DFT results

Q: What does r²SCAN give for the (310) surface of Mo-Ir compound Mo₃Ir [Pm3̄n, No. 223]?
A: The surface energy is 3.0 J/m².

In experiments on HfAl2 (P63/mmc), the density is 7.532 g/cm³ (X-ray).
Task: estimate the r²SCAN result for the Hf-Al compound HfAl₂ [I4₁/amd, No. 141].
Answer: density 7.39 g/cm³, energy above competing phases 40 meV/atom, cohesive energy 5.02 eV/atom and states at Fermi level 0.24 per eV per atom